DFT results

Formula & Symmetry & System & Method & κ_L along c at room temperature (HSE06, phonon BTE) [W/(m·K)] \\
\hline
MgP2 & Pna2_1 & temperature: 300 & HSE06 & 16.08 \\